HfNbBi2 in P4mm, #99 by r²SCAN+D4 -> bulk modulus 45 GPa
BaHg2As2 in I41/amd, temperature: 300 by Boltzmann equation in PET-MAD, on a structure that the potential relaxed and DFT didn't -> mean lattice thermal conductivity at 300 K by the Boltzmann equation in a learned potential 1.82 W/(m K), lattice thermal conductivity in its best direction at 300 K by the Boltzmann equation in a learned potential 2.22 W/(m K), lattice thermal conductivity in its worst direction at 300 K by the Boltzmann equation in a learned potential 1.01 W/(m K), ratio of the best direction's lattice thermal conductivity to the worst's at 300 K by the Boltzmann equation in a learned potential 2.20, mean lattice thermal conductivity with one isotope of each element at 300 K by the Boltzmann equation in a learned potential 1.84 W/(m K), mean width of the phonons, as a share of their frequency, at 300 K by the Boltzmann equation in a learned potential 2.16 %
CO2 in Pa-3, #205 by r²SCAN+rVV10 -> bulk modulus 13 GPa; vs experiment: bulk modulus = 6.1 GPa (I)
AgGa3Sb2Te2 in P-4m2, #115 by r²SCAN+rVV10 -> shear modulus 23 GPa, Young's modulus 61 GPa
NbCu3 in P4/nmm, #129 by DFT-r2SCAN -> density 8.94 g/cm³, energy above competing phases 50 meV/atom, cohesive energy 4.49 eV/atom, states at Fermi level 0.45 per eV per atom
Ti3Nb2CN4 in P-3m1, #164 by DFT-r2SCAN -> formation energy -1.55 eV/atom
Na2SnGeBr6 in R3, #146, (2-1-16) facet by r²SCAN+rVV10 -> surface energy 0.20 J/m2
Mg2SnGeN4 in Pmn21, #31 by r²SCAN, of the electrons alone, at long wavelengths -> birefringence 0.154, refractive index 2.263
LaCu2Ga8 in I4/mmm, #139, (105) facet by DFT-r2SCAN -> work function 4.27 eV
Ho3AsSeS in Imm2, #44 by r²SCAN+rVV10 -> contrast of the reflectance between polarisations at 633 nm 6 points, redness a* less yellowness b* 44
1T'''-MoS2 by r²SCAN+rVV10 -> density 4.82 g/cm³, energy above competing phases 191 meV/atom, cohesive energy 4.85 eV/atom; vs experiment: MoS2 (P63/mmc): cohesive energy = 5.13 eV per atom (heats of formation); MoS2 (molybdenite, P63/mmc): density = 4.92 g/cm³
CeBiNSe2 in P4/nmm, #129 by DFT-r2SCAN -> computed band gap 0.76 eV